DFT results

1. BaGdCl5 (C2/c): r2SCAN+U ΔSCF Stokes shift ΔS for Ce³⁺ ions 0.14 eV
2. TlLaP2S6 (No. 14): r2SCAN+U ΔSCF Stokes shift ΔS for Ce³⁺ ions 0.48 eV
3. Ba3Sc4O9 (R-3m), site: Ba2: r2SCAN+U ΔSCF Stokes shift ΔS for Ce³⁺ ions 0.50 eV
4. BaGa2Se4 (No. 66): r2SCAN+U ΔSCF Stokes shift ΔS for Ce³⁺ ions 0.10 eV
5. LiSr4Si4N8F (P4nc): r2SCAN+U ΔSCF Stokes shift ΔS for Ce³⁺ ions 0.57 eV
6. potassium calcium iodide (No. 63): PBEsol ΔSCF Stokes shift ΔS for Ce³⁺ ions 0.17 eV
7. NaSr3TaO6 (No. 167): r2SCAN+U ΔSCF Stokes shift ΔS for Ce³⁺ ions 0.35 eV
8. lanthanum orthophosphate (No. 14): r2SCAN+U ΔSCF Stokes shift ΔS for Ce³⁺ ions 0.62 eV